Computed values

PBE run on ordered Hf0.25Zr0.5Ti0.25O2 (space group Fmm2, orthorhombic), Cl atom occupying an O lattice site (4-fold site), on 1 of 16 sublattice sites (remark: doubtful: it includes the strain energy of another functional's geometry) finished: substitution energy = 3.95 eV
PBE+D3(BJ) run on tungsten sulfide selenide (WSeS) (space group P-1, triclinic), P atom occupying a Se lattice site (site 1 of 2), on 1 of 8 sublattice sites finished: substitution energy = 1.16 eV
LDA run on CdCuMg2O8Zn4 (space group Pm, monoclinic) finished: net magnetization = 0.06 μB/atom
PBE run on MoS2Se2Ta (space group P-6m2, hexagonal) finished: density of states within about 0.4 eV of the Fermi energy = 0.366 states/eV per atom
PBEsol run on ordered Mg0.75Zn0.25S (space group P-6m2, hexagonal), Li atom occupying a Zn lattice site, on 1 of 4 sublattice sites (remark: doubtful: the moment doesn't fit the electron count, so bands are partly filled on this k-mesh) finished: total magnetization of the cell = 0.541 μB, maximum spin magnetic moment on a single atom = 0.025 μB
PBEsol run on (10-10)-oriented wurtzite zinc monoselenide surface, 10.5 Å slab finished: ionization potential = 5.72 eV; vs measured: ZnSe (F-43m): ionisation energy 6.76 eV
MACE-MPA-0 (machine-learned potential) run on N5Sc4Y (space group I4/m, tetragonal) finished: modulus of rigidity (Hill average) = 147.1 GPa, E_Hill = 345.7 GPa, second-order elastic constant C11 = 365.9 GPa, second-order elastic constant C12 = 79.14 GPa, second-order elastic constant C13 = 88.34 GPa, second-order elastic constant C33 = 352.9 GPa
PET-OMat-S (machine-learned potential) run on InN3Sc2 (space group I4/mmm, tetragonal), neutral In antisite on the Sc site, 30-atom host supercell, chemical potentials taken from the elemental phases finished: formation energy E_f = 4.54 eV
PBE run on (100)-oriented LiNiP surface (space group P4/nmm, tetragonal), 5.6 Å slab finished: γ_surf = 0.88 J/m^2
HSE06@PBE run on Ag2Se (space group Cmcm), (100) surface, 6.8 Å film finished: ionization potential = 5.74 eV
PBEsol run on Al3As4Ga3P2 (space group P3m1, trigonal), Mg atom occupying an Al lattice site (next to 1 As and 3 P), on 1 of 9 sublattice sites (remark: doubtful) finished: substitution energy = 0.62 eV
HSE06@PBE run on (110)-oriented zincblende carborundum surface, H-passivated thin film, t = 12.3 Å finished: ionization potential = 5.67 eV
r2SCAN run on (100)-oriented O4TiW surface (space group Pmma, orthorhombic), 3.9 Å slab finished: density of states within about 0.2 eV of the Fermi energy = 0.152 states/eV per atom
PBEsol run on Heusler Co2SnTi, Ni atom occupying a Co lattice site, with 25% nickel (remark: doubtful: the average over energy may be far from the value at the Fermi level itself, and can even change the other way) finished: degree of spin polarisation around EF = -13.65 %
PBEsol run on Ga4Ru3 (space group P-1, triclinic), Al atom occupying a Ga lattice site (6-fold site), 1-in-20 doping, with -0.5% equibiaxial strain parallel to (100) finished: a-axis length = 4.047 Å, b-axis length = 5.072 Å, unit-cell edge length c = 6.191 Å, mean dopant-site bond length (CN = 6) = 2.627 Å, change in cell volume per atom = -0.028 %
PBE run on 2H-silver indium oxide (space group P63/mmc, hexagonal) finished: theoretical width of the largest electronic gap close to EF = 0.239 eV, theoretical energy gap between occupied and unoccupied states = 0.239 eV; vs measured: AgInO2 (R-3m): band gap 2.0 eV
PBE0 run on ordered Sn0.125Si0.375Ge0.5 (space group Pmm2, orthorhombic), neutral Si vacancy (site 2 of 2), 32-atom host supercell finished: theoretical energy gap between occupied and unoccupied states = 0.000 eV, total magnetization of the cell = 0.000 μB, maximum spin magnetic moment on a single atom = 0.000 μB
PBEsol run on Hf2NbO8V (space group C222, orthorhombic) finished: theoretical electronic band gap = 0.00 eV
PBE run on (100)-oriented Ge2NiPt surface (space group Pmn21, orthorhombic), 3.6 Å slab (remark: doubtful: it includes the strain energy of another functional's geometry) finished: γ_surf = 0.81 J/m^2
PBEsol run on Co3Ni2Y (space group Cmmm, orthorhombic) finished: density of states within about 0.4 eV of the Fermi energy = 1.315 states/eV per atom, degree of spin polarisation around EF = -66.36 %, maximum spin magnetic moment on a single atom = 1.557 μB
PBE run on Hf2O8SnZr (space group I-42m, tetragonal) finished: density ρ = 8.355 g/cm3, average nearest-neighbor distance = 2.045 Å, a-axis length = 5.103 Å, unit-cell edge length c = 10.61 Å, average bond length from Zr to its 4 closest atoms = 2.149 Å, average bond length from Sn to its 4 closest atoms = 2.001 Å
LDA run on (10-10)-oriented BaBiLi surface (space group P-62m, hexagonal), 7.3 Å slab (remark: doubtful: it includes the strain energy of another functional's geometry) finished: γ_surf = 0.66 J/m^2
r2SCAN run on (11-20)-oriented As3GaTi2 surface (space group P-6m2, hexagonal), 3.6 Å slab finished: density of states within about 0.2 eV of the Fermi energy = 0.962 states/eV per atom
PBE run on Si2N2O (space group Cmc21) finished: theoretical lowest direct bandgap = 4.906 eV